crystal & system & functional & remark & result \\
\hline
(0001)-oriented β-Si3N4 with 6.0 NH2 and 6.0 NH surface species per nm² & band of the antisymmetric N-H stretch of weakly hydrogen-bonded NH2 bonded to Si (2 modes per cell) at the reacting site after the step N-H* + Si(nPr)Cl3 → N-Si(nPr)Cl2* + HCl, cell covering 1.5 square nanometres & GGA-PBEsol & such values missed their lab check in r2SCAN+rVV10; the product may have lower forms & intensity-weighted band center in the harmonic approximation 3489 cm^-1 \\
F atom transfer from adsorbed SiFI2 to the Si-terminated NiSi2(111) surface, leaving SiI2* & - & harmonic transition-state theory on optB88-vdW//rev-vdW-DF2 & the same calculation in rev-vdW-DF2 missed its lab check on barriers; a reactant or product has no intact minimum & base-10 logarithm of the forward reaction rate constant in s⁻¹ at 200 °C 1.9; base-10 logarithm of the forward reaction rate constant in s⁻¹ at 300 °C 3.8; base-10 logarithm of the forward reaction rate constant in s⁻¹ at 400 °C 5.1 \\
bare amorphous InGaZnO4 & surface Ga atom (bonded to 3 O, and to F of the adsorbate; 1.2 Å below the adsorbate-free surface's top heavy atom) beside intact adsorbed WF6, coverage 0.86 per nm² & r2SCAN on r2SCAN+rVV10 geometries & one small patch, and a learned potential made the glass; partly dissociated, with a bond stretched by over 18%; a bond of the surface opens & ground-state Bader charge of Ga 1.99 e; final-state Bader charge of Ga, including the core-hole charge 2.39 e \\
acetic acid adsorbed on Si(100)-(2×1), with one H on each dimer atom & not dissociated, surface concentration 0.85E14 cm-2 & r2SCAN+rVV10 & at best metastable, as a reacted form is lower in r2SCAN+rVV10 & net QTAIM charge of the adsorbate -0.02 e; adsorbate-induced shift of the vacuum level -0.43 eV \\